Relaxed structures from a DFT study of SiHCl3 adsorbed on Si-terminated TaSi2(10-12) precovered with 17.7 Ta per nm²

They can include metastable forms and reference structures, such as a clean host or a free molecule. Learned potentials proposed many of the starting structures, and made any amorphous part.

A slab (Cl3HSi61Ta54), relaxed in rev-vdW-DF2 with the first 45 atoms held:
119
Lattice="14.3049 0 0 -4.6427 10.6756 0 0 0 27.5" pbc="T T F"
Si 10.787 1.638 6
Si 6.519 2.264 6.038
Si -0.298 5.197 6
Si 9.74 5.822 6.038
Si 2.923 8.755 6
Si -1.344 9.381 6.038
Si 13.721 0.529 6.488
Si 2.636 4.087 6.488
Si 5.857 7.646 6.488
Ta 8.317 0.564 6.88
Si 4.068 1.101 6.86
Ta 11.538 4.123 6.88
Si 7.289 4.66 6.86
Ta 0.454 7.681 6.88
Si 10.509 8.218 6.86
Ta 0.257 3.004 7.31
Ta 3.478 6.563 7.31
Ta 6.698 10.121 7.31
Ta 1.67 0.107 7.74
Ta 4.891 3.665 7.74
Ta 8.112 7.224 7.74
Si 9.069 3.049 7.759
Si -2.015 6.607 7.759
Si 1.205 10.166 7.759
Si 12.182 1.921 8.132
Si 1.098 5.48 8.132
Si 4.319 9.038 8.132
Si 6.761 2.045 8.581
Si 2.493 2.671 8.62
Si 9.981 5.604 8.581
Si 5.714 6.229 8.62
Si -1.103 9.162 8.581
Si 8.935 9.788 8.62
Si 9.695 0.936 9.069
Si -1.389 4.494 9.069
Si 1.831 8.053 9.069
Si 0.042 1.508 9.442
Si 3.263 5.067 9.442
Si 6.483 8.625 9.442
Ta 4.291 0.971 9.461
Ta 7.512 4.53 9.461
Ta 10.733 8.088 9.461
Ta 10.536 3.411 9.891
Ta -0.548 6.97 9.891
Ta 2.672 10.528 9.891
Ta 11.949 0.49 10.342
Ta 0.862 4.045 10.341
Si 8.256 7.004 10.347
Ta 4.091 7.617 10.33
Si 5.029 3.441 10.358
Si -2.834 10.563 10.362
Si 8.145 2.328 10.717
Si 11.366 5.889 10.695
Si 0.3 9.448 10.697
Si 1.719 6.596 11.148
Si 2.735 2.435 11.214
Si 12.801 2.996 11.2
Si 5.952 5.996 11.184
Si 9.191 9.559 11.198
Si 4.917 10.153 11.19
Si 5.68 1.303 11.644
Si 8.895 4.845 11.628
Si -2.178 8.391 11.632
Si 10.279 1.935 12.026
Si -0.818 5.51 12.014
Si 2.441 9.044 12.001
Ta 3.495 4.919 12.087
Ta 6.717 8.474 12.072
Ta 0.316 1.366 12.17
Ta 3.358 0.189 12.424
Ta 6.551 3.775 12.42
Ta 9.764 7.311 12.433
Ta 7.949 0.846 12.824
Ta 11.169 4.412 12.779
Ta 0.107 7.939 12.766
Si 1.039 3.974 12.94
Si 12.023 0.28 12.969
Si 4.205 7.373 12.975
Si 6.875 6.274 13.517
Si 10.055 9.724 13.561
Si 3.418 2.721 13.653
Si 12.793 2.815 13.799
Si 1.951 6.553 13.781
Si 5.091 10.005 13.842
Ta 5.556 1.379 14.29
Ta 8.891 4.873 14.274
Ta -2.154 8.363 14.274
Ta -0.66 5.435 14.541
Ta 2.589 9.082 14.533
Ta 10.394 1.861 14.581
Si 7.639 2.767 14.619
Si 10.932 6.262 14.629
Si -0.079 9.774 14.575
Ta 5.132 4.481 14.81
Ta 2.135 0.536 14.884
Ta 8.439 7.972 14.906
Ta 13.34 0.659 15.117
Ta 5.528 7.862 15.127
Ta 0.571 2.805 15.187
Ta 2.346 4.612 15.24
Ta 8.259 0.615 15.912
Ta 11.534 4.088 15.892
Ta 0.514 7.616 15.919
Ta 6.643 10.082 16.012
Ta 3.364 6.814 16.078
Ta 7.126 5.665 16.234
Ta 3.807 2.201 16.287
Ta -3.98 9.213 16.363
Ta 9.016 3.343 16.722
Ta -1.996 6.828 16.731
Ta 1.153 10.516 16.706
Ta 6.349 2.657 16.891
Ta 9.655 6.105 16.912
Ta -1.376 9.579 16.91
Cl 6.444 10.023 18.588
Cl 9.789 9.436 19
Cl 13.216 1.978 19.106
Si 12.839 0.04 19.555
H 7.952 10.543 21.007

A slab (Cl3HSi61Ta54), relaxed in rev-vdW-DF2 with the first 45 atoms held:
119
Lattice="14.3049 0 0 -4.6427 10.6756 0 0 0 27.5" pbc="T T F"
Si 10.787 1.638 6
Si 6.519 2.264 6.038
Si -0.298 5.197 6
Si 9.74 5.822 6.038
Si 2.923 8.755 6
Si -1.344 9.381 6.038
Si 13.721 0.529 6.488
Si 2.636 4.087 6.488
Si 5.857 7.646 6.488
Ta 8.317 0.564 6.88
Si 4.068 1.101 6.86
Ta 11.538 4.123 6.88
Si 7.289 4.66 6.86
Ta 0.454 7.681 6.88
Si 10.509 8.218 6.86
Ta 0.257 3.004 7.31
Ta 3.478 6.563 7.31
Ta 6.698 10.121 7.31
Ta 1.67 0.107 7.74
Ta 4.891 3.665 7.74
Ta 8.112 7.224 7.74
Si 9.069 3.049 7.759
Si -2.015 6.607 7.759
Si 1.205 10.166 7.759
Si 12.182 1.921 8.132
Si 1.098 5.48 8.132
Si 4.319 9.038 8.132
Si 6.761 2.045 8.581
Si 2.493 2.671 8.62
Si 9.981 5.604 8.581
Si 5.714 6.229 8.62
Si -1.103 9.162 8.581
Si 8.935 9.788 8.62
Si 9.695 0.936 9.069
Si -1.389 4.494 9.069
Si 1.831 8.053 9.069
Si 0.042 1.508 9.442
Si 3.263 5.067 9.442
Si 6.483 8.625 9.442
Ta 4.291 0.971 9.461
Ta 7.512 4.53 9.461
Ta 10.733 8.088 9.461
Ta 10.536 3.411 9.891
Ta -0.548 6.97 9.891
Ta 2.672 10.528 9.891
Ta 11.957 0.488 10.344
Ta 4.082 7.602 10.302
Si 5.035 3.435 10.366
Ta 0.865 4.042 10.357
Si 8.275 7.001 10.379
Si -2.835 10.561 10.358
Si 8.166 2.333 10.712
Si 11.338 5.88 10.738
Si 0.286 9.464 10.665
Si 1.725 6.552 11.13
Si 2.748 2.443 11.225
Si 12.801 3.001 11.234
Si 5.954 5.985 11.18
Si 9.184 9.543 11.2
Si 4.923 10.157 11.164
Si -2.196 8.392 11.6
Si 5.666 1.303 11.652
Si 8.904 4.869 11.693
Si 2.415 9.055 11.931
Si 10.299 1.904 12.018
Si -0.839 5.506 12.021
Ta 3.532 4.891 12.141
Ta 6.679 8.453 12.05
Ta 0.34 1.368 12.178
Ta 3.346 0.174 12.427
Ta 6.591 3.757 12.406
Ta 9.76 7.322 12.532
Ta 0.108 7.962 12.696
Ta 7.941 0.796 12.77
Ta 11.179 4.384 12.858
Si 4.136 7.447 12.887
Si 12.062 0.156 13.004
Si 1.085 4.007 12.982
Si -4.21 9.742 13.498
Si 6.703 6.28 13.562
Si 1.857 6.508 13.714
Si 3.269 2.676 13.781
Si 5.182 10.016 13.785
Si 12.901 2.804 13.854
Ta -2.058 8.276 14.19
Ta 5.564 1.365 14.29
Ta 8.742 4.942 14.438
Ta 2.49 9.024 14.446
Ta 10.518 1.824 14.575
Si 7.789 2.632 14.562
Ta -0.663 5.454 14.558
Si -0.091 9.78 14.649
Ta 5.199 4.318 14.719
Si 10.922 6.236 14.681
Ta 7.946 8.293 14.787
Ta 2.115 0.457 14.895
Ta 13.342 0.614 15.147
Ta 5.181 7.913 15.148
Ta 0.762 2.882 15.233
Ta 2.588 4.787 15.337
Ta 8.343 0.426 15.829
Ta 11.543 4.045 15.892
Ta 0.563 7.629 15.933
Ta 10.31 8.772 15.983
Ta 6.938 5.943 16.255
Ta 6.365 10.119 16.25
Ta 3.733 2.195 16.362
Ta 6.408 2.806 16.79
Ta 9.06 3.14 16.79
Ta -1.985 6.69 16.767
Ta 9.603 6.051 16.9
Ta -1.568 9.444 16.894
Ta 1.092 10.597 16.903
Ta 3.01 8.713 17.064
Si 7.74 1.173 18.236
H 1.77 9.536 18.329
Cl 3.659 0.656 18.506
Cl 7.855 5.089 18.523
Cl 8.333 0.72 20.211

A slab (Cl3HSi61Ta54), relaxed in rev-vdW-DF2 with the first 45 atoms held:
119
Lattice="14.3049 0 0 -4.6427 10.6756 0 0 0 27.5" pbc="T T F"
Si 10.787 1.638 6
Si 6.519 2.264 6.038
Si -0.298 5.197 6
Si 9.74 5.822 6.038
Si 2.923 8.755 6
Si -1.344 9.381 6.038
Si 13.721 0.529 6.488
Si 2.636 4.087 6.488
Si 5.857 7.646 6.488
Ta 8.317 0.564 6.88
Si 4.068 1.101 6.86
Ta 11.538 4.123 6.88
Si 7.289 4.66 6.86
Ta 0.454 7.681 6.88
Si 10.509 8.218 6.86
Ta 0.257 3.004 7.31
Ta 3.478 6.563 7.31
Ta 6.698 10.121 7.31
Ta 1.67 0.107 7.74
Ta 4.891 3.665 7.74
Ta 8.112 7.224 7.74
Si 9.069 3.049 7.759
Si -2.015 6.607 7.759
Si 1.205 10.166 7.759
Si 12.182 1.921 8.132
Si 1.098 5.48 8.132
Si 4.319 9.038 8.132
Si 6.761 2.045 8.581
Si 2.493 2.671 8.62
Si 9.981 5.604 8.581
Si 5.714 6.229 8.62
Si -1.103 9.162 8.581
Si 8.935 9.788 8.62
Si 9.695 0.936 9.069
Si -1.389 4.494 9.069
Si 1.831 8.053 9.069
Si 0.042 1.508 9.442
Si 3.263 5.067 9.442
Si 6.483 8.625 9.442
Ta 4.291 0.971 9.461
Ta 7.512 4.53 9.461
Ta 10.733 8.088 9.461
Ta 10.536 3.411 9.891
Ta -0.548 6.97 9.891
Ta 2.672 10.528 9.891
Ta 11.95 0.486 10.331
Si 5.032 3.436 10.344
Ta 0.867 4.049 10.324
Ta 4.077 7.609 10.329
Si 8.271 7.007 10.367
Si -2.824 10.549 10.358
Si 8.156 2.336 10.727
Si 11.37 5.902 10.739
Si 0.282 9.445 10.738
Si 2.735 2.427 11.187
Si 12.796 3.022 11.16
Si 5.944 5.997 11.176
Si 1.693 6.589 11.192
Si 9.169 9.541 11.194
Si 4.92 10.153 11.18
Si 8.91 4.86 11.637
Si 5.692 1.284 11.651
Si -2.167 8.403 11.671
Si 10.307 1.898 12.014
Si -0.766 5.479 12.016
Si 2.44 9.059 12.018
Ta 0.277 1.355 12.058
Ta 3.497 4.918 12.073
Ta 6.696 8.47 12.052
Ta 6.529 3.785 12.417
Ta 3.309 0.209 12.465
Ta 9.76 7.341 12.502
Ta 7.994 0.816 12.813
Ta 11.204 4.337 12.777
Si 0.984 3.797 12.945
Si 4.166 7.42 12.948
Ta 0.138 7.952 12.861
Si 12.05 0.205 12.963
Si 3.679 2.695 13.503
Si 6.817 6.285 13.518
Si -4.193 9.861 13.511
Si 13.033 2.889 13.82
Si 2.011 6.448 13.928
Si 5.2 10.025 13.942
Ta 5.764 1.407 14.297
Ta 8.947 5.053 14.273
Ta -2.159 8.512 14.35
Si 7.837 2.85 14.51
Ta -0.558 5.428 14.547
Si 11.19 6.235 14.481
Ta 10.53 1.93 14.578
Ta 2.559 9.057 14.566
Si -0.097 9.945 14.668
Ta 8.11 8.403 14.756
Ta 1.873 0.972 14.888
Ta 5.153 4.532 14.859
Ta 13.27 0.74 15.119
Ta 2.263 4.211 15.095
Ta 5.386 7.783 15.164
Ta 8.342 0.746 15.87
Ta 11.586 4.122 15.917
Ta 0.505 7.704 15.858
Ta 0.094 3.026 16.075
Ta 3.933 2.165 16.209
Ta 7.127 5.871 16.223
Ta -4.01 9.338 16.19
Ta 3.317 6.409 16.398
Ta 6.466 10.116 16.468
Ta 9.69 6.431 16.618
Ta 9.067 3.554 16.709
Ta -1.981 6.856 16.73
Ta 6.48 2.746 16.791
Ta 1.229 10.553 16.831
Si 3.897 9.069 16.94
Ta -1.384 9.664 16.957
H 3.367 8.71 18.311
Cl 3.435 5.742 18.617
Cl 6.838 9.993 18.746
Cl -0.099 10.213 19.014

A slab (Cl3HSi61Ta54), relaxed in rev-vdW-DF2 with the first 45 atoms held:
119
Lattice="14.3049 0 0 -4.6427 10.6756 0 0 0 27.5" pbc="T T F"
Si 10.787 1.638 6
Si 6.519 2.264 6.038
Si -0.298 5.197 6
Si 9.74 5.822 6.038
Si 2.923 8.755 6
Si -1.344 9.381 6.038
Si 13.721 0.529 6.488
Si 2.636 4.087 6.488
Si 5.857 7.646 6.488
Ta 8.317 0.564 6.88
Si 4.068 1.101 6.86
Ta 11.538 4.123 6.88
Si 7.289 4.66 6.86
Ta 0.454 7.681 6.88
Si 10.509 8.218 6.86
Ta 0.257 3.004 7.31
Ta 3.478 6.563 7.31
Ta 6.698 10.121 7.31
Ta 1.67 0.107 7.74
Ta 4.891 3.665 7.74
Ta 8.112 7.224 7.74
Si 9.069 3.049 7.759
Si -2.015 6.607 7.759
Si 1.205 10.166 7.759
Si 12.182 1.921 8.132
Si 1.098 5.48 8.132
Si 4.319 9.038 8.132
Si 6.761 2.045 8.581
Si 2.493 2.671 8.62
Si 9.981 5.604 8.581
Si 5.714 6.229 8.62
Si -1.103 9.162 8.581
Si 8.935 9.788 8.62
Si 9.695 0.936 9.069
Si -1.389 4.494 9.069
Si 1.831 8.053 9.069
Si 0.042 1.508 9.442
Si 3.263 5.067 9.442
Si 6.483 8.625 9.442
Ta 4.291 0.971 9.461
Ta 7.512 4.53 9.461
Ta 10.733 8.088 9.461
Ta 10.536 3.411 9.891
Ta -0.548 6.97 9.891
Ta 2.672 10.528 9.891
Ta 11.951 0.49 10.328
Si 5.041 3.438 10.346
Ta 0.872 4.041 10.346
Ta 4.081 7.612 10.323
Si 8.279 7.008 10.376
Si -2.837 10.547 10.353
Si 8.147 2.339 10.727
Si 11.362 5.9 10.73
Si 0.286 9.441 10.715
Si 2.748 2.426 11.205
Si 12.8 3.004 11.158
Si 5.953 5.991 11.188
Si 1.709 6.588 11.173
Si 9.175 9.542 11.201
Si 4.907 10.167 11.182
Si 5.686 1.287 11.658
Si 8.879 4.846 11.653
Si -2.199 8.394 11.683
Si 10.291 1.9 12.009
Si -0.79 5.47 12.007
Ta 6.684 8.479 12.043
Si 2.43 9.056 12.002
Ta 0.309 1.36 12.095
Ta 3.513 4.917 12.072
Ta 3.34 0.189 12.424
Ta 6.51 3.769 12.46
Ta 9.753 7.328 12.526
Ta 7.965 0.851 12.825
Ta 11.173 4.346 12.758
Ta 0.099 7.931 12.805
Si 12.049 0.197 12.945
Si 4.191 7.428 12.934
Si 1.025 3.848 12.976
Si 3.745 2.752 13.523
Si -4.141 9.857 13.528
Si 6.793 6.316 13.555
Si 12.923 2.872 13.754
Si 1.946 6.486 13.806
Si 5.172 10.081 13.838
Ta 5.711 1.353 14.347
Ta 8.894 5.03 14.28
Ta -2.206 8.395 14.386
Ta -0.549 5.47 14.521
Ta 2.588 9.056 14.526
Ta 10.466 1.921 14.589
Si 11.213 6.063 14.579
Si -0.107 9.826 14.582
Si 7.794 2.811 14.656
Ta 8.194 8.427 14.744
Ta 2.129 0.814 14.856
Ta 5.277 4.455 14.951
Ta 13.269 0.705 15.087
Ta 2.362 4.386 15.113
Ta 5.42 7.961 15.119
Ta 0.283 2.902 15.686
Ta 8.359 0.599 15.89
Ta 0.534 7.672 15.913
Ta 3.401 6.626 16.033
Ta 11.795 3.928 16.096
Ta 7.09 5.991 16.227
Ta 6.548 10.192 16.197
Ta 3.959 2.189 16.284
Ta -3.937 9.43 16.26
Ta 9.729 6.591 16.58
Ta 1.247 10.423 16.714
Ta 9.111 3.708 16.839
Ta -1.96 6.907 16.799
Ta -1.344 9.754 16.919
Ta 6.569 2.549 16.989
H 8.426 5.475 17.585
Cl -0.749 3.114 17.847
Si 10.982 5.08 18.251
Cl 7.79 3.098 19.032
Cl 11.405 4.783 20.286

A slab (Cl3HSi61Ta54), relaxed in rev-vdW-DF2 with the first 45 atoms held:
119
Lattice="14.3049 0 0 -4.6427 10.6756 0 0 0 27.5" pbc="T T F"
Si 10.787 1.638 6
Si 6.519 2.264 6.038
Si -0.298 5.197 6
Si 9.74 5.822 6.038
Si 2.923 8.755 6
Si -1.344 9.381 6.038
Si 13.721 0.529 6.488
Si 2.636 4.087 6.488
Si 5.857 7.646 6.488
Ta 8.317 0.564 6.88
Si 4.068 1.101 6.86
Ta 11.538 4.123 6.88
Si 7.289 4.66 6.86
Ta 0.454 7.681 6.88
Si 10.509 8.218 6.86
Ta 0.257 3.004 7.31
Ta 3.478 6.563 7.31
Ta 6.698 10.121 7.31
Ta 1.67 0.107 7.74
Ta 4.891 3.665 7.74
Ta 8.112 7.224 7.74
Si 9.069 3.049 7.759
Si -2.015 6.607 7.759
Si 1.205 10.166 7.759
Si 12.182 1.921 8.132
Si 1.098 5.48 8.132
Si 4.319 9.038 8.132
Si 6.761 2.045 8.581
Si 2.493 2.671 8.62
Si 9.981 5.604 8.581
Si 5.714 6.229 8.62
Si -1.103 9.162 8.581
Si 8.935 9.788 8.62
Si 9.695 0.936 9.069
Si -1.389 4.494 9.069
Si 1.831 8.053 9.069
Si 0.042 1.508 9.442
Si 3.263 5.067 9.442
Si 6.483 8.625 9.442
Ta 4.291 0.971 9.461
Ta 7.512 4.53 9.461
Ta 10.733 8.088 9.461
Ta 10.536 3.411 9.891
Ta -0.548 6.97 9.891
Ta 2.672 10.528 9.891
Ta 11.95 0.485 10.33
Si 5.032 3.436 10.344
Ta 0.867 4.049 10.323
Ta 4.077 7.609 10.329
Si 8.272 7.008 10.369
Si -2.823 10.548 10.359
Si 8.154 2.336 10.726
Si 11.371 5.903 10.74
Si 0.28 9.445 10.74
Si 2.734 2.426 11.188
Si 12.798 3.021 11.157
Si 5.944 5.998 11.177
Si 1.692 6.59 11.194
Si 9.169 9.54 11.195
Si 4.919 10.152 11.178
Si 8.91 4.86 11.635
Si 5.693 1.284 11.65
Si -2.169 8.404 11.675
Si 10.305 1.896 12.011
Si -0.764 5.477 12.015
Si 2.439 9.059 12.018
Ta 0.277 1.354 12.056
Ta 3.499 4.92 12.072
Ta 6.695 8.471 12.051
Ta 6.528 3.786 12.416
Ta 3.309 0.21 12.467
Ta 9.756 7.342 12.513
Ta 7.995 0.815 12.813
Ta 11.206 4.331 12.77
Si 0.987 3.789 12.947
Si 4.165 7.424 12.947
Ta 0.137 7.953 12.864
Si 12.051 0.211 12.956
Si 3.685 2.698 13.5
Si 6.82 6.286 13.518
Si -4.198 9.863 13.513
Si 13.038 2.893 13.819
Si 2.016 6.45 13.929
Si 5.206 10.026 13.949
Ta 5.769 1.406 14.295
Ta 8.955 5.054 14.267
Ta -2.169 8.517 14.36
Si 7.839 2.854 14.509
Ta -0.549 5.426 14.546
Si 11.213 6.223 14.466
Ta 10.529 1.936 14.575
Ta 2.559 9.06 14.565
Si -0.101 9.948 14.67
Ta 8.092 8.429 14.754
Ta 1.854 0.989 14.882
Ta 5.152 4.534 14.861
Ta 13.259 0.747 15.119
Ta 2.264 4.212 15.097
Ta 5.382 7.779 15.167
Ta 8.343 0.751 15.871
Ta 11.589 4.118 15.919
Ta 0.506 7.705 15.855
Ta 0.09 3.033 16.084
Ta 3.934 2.155 16.199
Ta 7.132 5.876 16.221
Ta -4.02 9.362 16.196
Ta 3.315 6.41 16.403
Ta 6.457 10.125 16.479
Ta 9.698 6.461 16.58
Ta 9.063 3.568 16.708
Ta -1.978 6.853 16.73
Ta 6.479 2.747 16.79
Ta 1.229 10.551 16.831
Si 3.894 9.07 16.939
Ta -1.386 9.664 16.957
H 3.355 8.718 18.308
Cl 3.436 5.743 18.622
Cl 6.843 10.02 18.756
Cl -0.101 10.209 19.014
